First-principles data

When an interstitial Au atom (Au_{i}) in gallium arsenide (GaAs) is calculated with HSE, the d_NN(Au–Ga) at q = +1 is 2.52 Å and the d_NN(Au–As) at q = -1 is 2.39 Å.